| Compound | Space group | Method | Remark | ΔE$_{f}$ [eV atom⁻¹] |
|---|---|---|---|---|
| rhombohedral GaAl$_{3}$As$_{3}$Sb | R3m, No. 160 | PET-OMAD-S (machine-learned potential) | - | -0.31 |
| tetragonal VNi$_{2}$Ag | P4/mmm, No. 123 | PET-OMat-S (machine-learned potential) | - | 0.01 |
| monoclinic Ca$_{4}$YScTe$_{6}$ | C2/m, No. 12 | DFT (LDA) | doubtful: it includes the strain energy of another functional's geometry | -1.53 |
| hexagonal Zr$_{4}$InAl | P$\bar{6}$m2, No. 187 | r²SCAN+SOC | - | -0.37 |